DFT results

hybrid DFT (HSE06) predicts that interstitial Mo in MgZn3Se4 [P-43m] (an ordered alloy, with the pure elements as reservoirs) (remark: a lower state may be missing; a hybrid suits this metal reservoir poorly; not checked against measurements) has a defect formation energy E^f for a mid-gap Fermi level of 3.44 eV, an energetically most favorable charge state, Fermi level halfway between VBM and CBM of 2 e, an E_form at the VBM (q = +3) of 0.11 eV, an E_form at the VBM (q = +2) of 0.80 eV, an E_form at the VBM (q = +1) of 2.33 eV and an E_form at the VBM (q = 0) of 4.67 eV.